[r²SCAN+rVV10] trigonal K2TiN2 (space group P-3m1, no. 164), -1.2% biaxial strain in the (0001) plane: density of states within about 0.2 eV of the Fermi energy = 0.433 states/eV per atom, ΔE vs. the undeformed cell = 3.294 meV/atom, average in-plane stress (σ_xx + σ_yy)/2 (tensile > 0) = -2.390 GPa
[r²SCAN+D3(BJ)] HfZrS3Se (space group Pm): formation energy = -1.80 eV/atom
[HSE06] cubic MgYCu2 (space group Fm-3m, no. 225) (remark: doubtful: it includes the strain energy of another functional's geometry): formation energy = -0.19 eV/atom
[HISS] monoclinic YMn3Ga9 (space group C2/m, no. 12), on the lattice of YMn3Al9: net magnetic moment μ = 0.74 μB/atom
[r²SCAN+D3(BJ)-ATM] TiRhPtCu (space group Pmmm), at 4.5 GPa: cell volume per atom = 13.5 Å³/atom
[r²SCANh] cubic KLaZrTiO6 (space group F-43m, no. 216): theoretical VBM–CBM gap = 3.61 eV
[MACE-MPA-0 (machine-learned potential)] tetragonal InAlP2 (space group P-4m2, no. 115): formation energy = -0.42 eV/atom
[r²SCAN+rVV10] tetragonal Ti5Cu4Al (space group P4/mmm, no. 123): formation energy = -0.13 eV/atom